Computed values

4H-silicon carbide, defect pair of a Sc-for-Si substitution and a vanadium-for-Si substitution, kk configuration on Si sites, total magnetic moment 1 μ_B for q = -1 and 2 μ_B for q = -2; HISS (remark: the pair isn't bound at some charges; such barriers missed their lab check, and real ones can be far lower); electron capture barrier E_b (classical, CCD, initial charge state q = -1): 0.12 eV; electron capture barrier from Marcus theory (initial charge state -1): 0.12 eV
hexagonal lanthanum oxide, Ni-for-La substitution, spin-polarized, total moment 5 μB at charge state +2 and 4 μB at charge state +1; DD-r²SCAN (remark: the same atoms are lower as another defect; the spin is unsure; one vibration describes it poorly; the host also self-traps holes; from an extrapolated curve; such barriers missed their lab check, and real ones can be far lower); classical hole-capture energy barrier from the crossing of the configuration-coordinate curves, initial charge +1: 0.00 eV
h-boron nitride in #194, Si-for-B substitution, spin-polarized, total moment 0 μB at charge state +1 and 1 μB at charge state 0; r2SCAN (remark: one vibration describes it poorly; from an extrapolated curve; such barriers missed their lab check, and real ones can be far lower); electron capture barrier E_b (classical, CCD, initial charge state q = +1): 0.02 eV; electron capture barrier from Marcus theory (initial charge state +1): 0.00 eV; Marcus hole-capture barrier, q = 0: 0.09 eV
rutile titanium dioxide, Zn-for-Ti substitution, spin-polarized, total moment 1 μB at charge state -1 and 0 μB at charge state -2; HSE06 (remark: one charge is never the lowest (negative U); depends on the cell's size; the host also self-traps holes; from an extrapolated curve; such barriers missed their lab check, and real ones can be far lower); classical hole-capture energy barrier from the crossing of the configuration-coordinate curves, initial charge -2: 0.21 eV; Marcus hole-capture barrier, q = -2: 0.20 eV
gallium arsenide, defect pair of the As vacancy and H at an interstitial site, spin-polarized, total moment 1 μB at charge state -1 and 0 μB at charge state -2; HISS (remark: one charge is never the lowest (negative U); the same atoms are lower as another defect; one vibration describes it poorly; such barriers missed their lab check, and real ones can be far lower); electron capture barrier E_b (classical, CCD, initial charge state q = -1): 0.17 eV
rutile SnO2 in P42/mnm, Ag on Sn's site, net spin 1 μB at charge 0 and 2 μB at charge -1; HISS (remark: from an extrapolated curve; such barriers missed their lab check, and real ones can be far lower); classical hole-capture energy barrier from the crossing of the configuration-coordinate curves, initial charge -1: 0.26 eV
monoclinic hafnium oxide, hafnium–oxygen divacancy, O site with 3 Hf ligands, mean bond length 2.08 Å, net spin moment 0 μB when the charge is 0 and 1 μB when it is -1, metastable geometry at charge 0; r2SCAN (remark: one charge is never the lowest (negative U); the carrier changes its orbital on the way; one vibration describes it poorly; the host also self-traps holes; from an extrapolated curve; such barriers missed their lab check, and real ones can be far lower); classical hole-capture energy barrier from the crossing of the configuration-coordinate curves, initial charge -1: 0.74 eV; Marcus hole-capture barrier, q = -1: 0.47 eV
monoclinic zirconia in #14, Tc-for-Zr substitution, spin-polarized, total moment 0 μB at charge state +3 and 1 μB at charge state +2; r2SCAN (remark: the host also self-traps holes; such barriers missed their lab check, and real ones can be far lower); classical hole-capture energy barrier from the crossing of the configuration-coordinate curves, initial charge +2: 0.07 eV; Marcus hole-capture barrier, q = +2: 0.08 eV
aluminum nitride, Pt-for-Al substitution, spin-polarized, total moment 3 μB at charge state 0 and 2 μB at charge state -1; HSE06 (remark: from an extrapolated curve; such barriers missed their lab check, and real ones can be far lower); electron capture barrier E_b (classical, CCD, initial charge state q = 0): 1.97 eV
InGaZnO4 in P2/m, Al on Zn's site next to a vacancy of Ga, with its cations ordered, net spin 1 μB at charge +1 and 0 μB at charge 0; HSE06 (remark: one charge is never the lowest (negative U); the carrier changes its orbital on the way; such barriers missed their lab check, and real ones can be far lower); electron capture barrier E_b (classical, CCD, initial charge state q = +1): 0.00 eV; electron capture barrier from Marcus theory (initial charge state +1): 0.00 eV; Marcus hole-capture barrier, q = 0: 0.01 eV
HZO in #7, defect pair of a Mg-for-Hf substitution and the O vacancy, O site, 2 Hf + 1 Zr neighbours at a mean 2.11 Å, net moment 0 μB at charge +2 and 1 μB at charge +1; HISS (remark: a lower electronic state was found; one charge is never the lowest (negative U); one vibration describes it poorly; the carrier changes its orbital on the way; the host also self-traps holes; such barriers missed their lab check, and real ones can be far lower); classical hole-capture energy barrier from the crossing of the configuration-coordinate curves, initial charge +1: 0.64 eV; Marcus hole-capture barrier, q = +1: 0.32 eV
alpha-alumina in #167, La-for-Al substitution, spin-polarized, total moment 1 μB at charge state +1 and 0 μB at charge state 0; r2SCAN (remark: from an extrapolated curve; such barriers missed their lab check, and real ones can be far lower); classical hole-capture energy barrier from the crossing of the configuration-coordinate curves, initial charge 0: 0.04 eV; Marcus hole-capture barrier, q = 0: 0.05 eV
cubic Y2O3 in Ia-3, Hf on Y's site, on the Y site with 6 O neighbours at a mean 2.28 Å, net spin 0 μB at charge +1 and 1 μB at charge 0, in a metastable form at charge +1; HSE06 (remark: from an extrapolated curve; such barriers missed their lab check, and real ones can be far lower); electron capture barrier E_b (classical, CCD, initial charge state q = +1): 0.12 eV; electron capture barrier from Marcus theory (initial charge state +1): 0.13 eV
monoclinic gallium oxide, defect pair of a Zr-for-Ga substitution and the O vacancy, Ga site: 6-fold O coordination, mean distance 2.00 Å, O site: 3-fold Ga coordination, mean distance 1.87 Å, net moment 0 μB (q = +1) and 1 μB (q = 0); HSE06 (remark: the pair isn't bound at some charges; such barriers missed their lab check, and real ones can be far lower); electron capture barrier E_b (classical, CCD, initial charge state q = +1): 0.27 eV
zinc blende SiGe in #216, defect pair of a P-for-Si substitution and the Ge vacancy, ordered-alloy cell, N↑ − N↓ equivalent to 0 μB with defect charge -1 and 1 μB with defect charge -2; r2SCAN (remark: the same atoms are lower as another defect; one charge would lose its carrier to a band; such barriers missed their lab check, and real ones can be far lower); electron capture barrier E_b (classical, CCD, initial charge state q = -1): 0.06 eV; electron capture barrier from Marcus theory (initial charge state -1): 0.05 eV
magnesium oxide, Sc-for-Mg substitution, spin-polarized, total moment 0 μB at charge state +1 and 1 μB at charge state 0; DD-r²SCAN (remark: the carrier changes its orbital on the way; from an extrapolated curve; such barriers missed their lab check, and real ones can be far lower); electron capture barrier E_b (classical, CCD, initial charge state q = +1): 0.00 eV
bixbyite indium oxide in #206, defect pair of a N-for-O substitution and the In vacancy, In site in a shell of 6 O, mean radius 2.19 Å, charge states +2 and +1 with net moments of 0 μB and 1 μB respectively; r2SCAN (remark: it has rearranged away from the named sites; one charge is never the lowest (negative U); the host also self-traps holes; such barriers missed their lab check, and real ones can be far lower); classical hole-capture energy barrier from the crossing of the configuration-coordinate curves, initial charge +1: 0.01 eV
silicon, defect pair of a substitutional N atom and C at an interstitial site, spin-polarized, total moment 0 μB at charge state +1 and 1 μB at charge state 0; HISS (remark: the carrier changes its orbital on the way; such barriers missed their lab check, and real ones can be far lower); classical hole-capture energy barrier from the crossing of the configuration-coordinate curves, initial charge 0: 0.18 eV; Marcus hole-capture barrier, q = 0: 0.16 eV
β-Si3N4 in P63/m, Mg on Si's site next to Si on N's site, on the N site with 3 Si neighbours at a mean 1.73 Å, net spin 1 μB at charge 0 and 0 μB at charge -1, in a metastable form at charge -1; DD-r²SCAN (remark: such barriers missed their lab check, and real ones can be far lower); electron capture barrier E_b (classical, CCD, initial charge state q = 0): 0.78 eV; electron capture barrier from Marcus theory (initial charge state 0): 0.63 eV
α-quartz silica, defect pair of a S-for-O substitution and a Sn-for-Si substitution, total spin moment of 1 μB in the +3 charge state and 0 μB in the +2 charge state, with a metastable structure in the +3 charge state; HISS (remark: it has rearranged away from the named sites; one charge is never the lowest (negative U); an unsure charge correction; such barriers missed their lab check, and real ones can be far lower); classical hole-capture energy barrier from the crossing of the configuration-coordinate curves, initial charge +2: 0.05 eV; Marcus hole-capture barrier, q = +2: 0.05 eV
tetragonal strontium titanate in #140, Os-for-Ti substitution, spin-polarized, total moment 3 μB at charge state +1 and 2 μB at charge state 0; r2SCAN (remark: depends on the cell's size; may include a distortion of the host itself; such barriers missed their lab check, and real ones can be far lower); electron capture barrier E_b (classical, CCD, initial charge state q = +1): 0.03 eV; electron capture barrier from Marcus theory (initial charge state +1): 0.03 eV; classical hole-capture energy barrier from the crossing of the configuration-coordinate curves, initial charge 0: 0.60 eV; Marcus hole-capture barrier, q = 0: 0.67 eV
hexagonal germanium dioxide, F-for-O substitution, spin-polarized, total moment 0 μB at charge state +1 and 1 μB at charge state 0; HISS (remark: one charge is never the lowest (negative U); one vibration describes it poorly; such barriers missed their lab check, and real ones can be far lower); classical hole-capture energy barrier from the crossing of the configuration-coordinate curves, initial charge 0: 1.73 eV
zinc-blende GaP in F-43m, Cl on P's site, net spin 0 μB at charge +2 and 1 μB at charge +1; HISS (remark: one charge is never the lowest (negative U); such barriers missed their lab check, and real ones can be far lower); electron capture barrier E_b (classical, CCD, initial charge state q = +2): 2.10 eV; electron capture barrier from Marcus theory (initial charge state +2): 1.43 eV
gallium nitride, defect pair of a Fe-for-Ga substitution and a Zn-for-Ga substitution, total spin moment of 4 μB in the 0 charge state and 5 μB in the -1 charge state, with a metastable structure in the 0 charge state; HISS (remark: from an extrapolated curve; such barriers missed their lab check, and real ones can be far lower); classical hole-capture energy barrier from the crossing of the configuration-coordinate curves, initial charge -1: 0.07 eV
rhombohedral lanthanum aluminate in #167, Mg-for-Al substitution, spin-polarized, total moment 3 μB at charge state +2 and 2 μB at charge state +1; HSE06 (remark: the carrier changes its orbital on the way; from an extrapolated curve; such barriers missed their lab check, and real ones can be far lower); classical hole-capture energy barrier from the crossing of the configuration-coordinate curves, initial charge +1: 0.18 eV; Marcus hole-capture barrier, q = +1: 0.21 eV
germanium, defect pair of a substitutional As atom and a substitutional C atom, spin-polarized, total moment 1 μB at charge state 0 and 0 μB at charge state -1; DD-r²SCAN (remark: the pair isn't bound at some charges; from an extrapolated curve; such barriers missed their lab check, and real ones can be far lower); electron capture barrier E_b (classical, CCD, initial charge state q = 0): 0.00 eV; classical hole-capture energy barrier from the crossing of the configuration-coordinate curves, initial charge -1: 0.43 eV